Simulation summary

Crystal  Symmetry  Method  Remark  Highest Γ-point phonon frequency [cm⁻¹]
tetragonal Mg4PdSn  I422, #97  DFT (r2SCAN)  without LO-TO splitting  258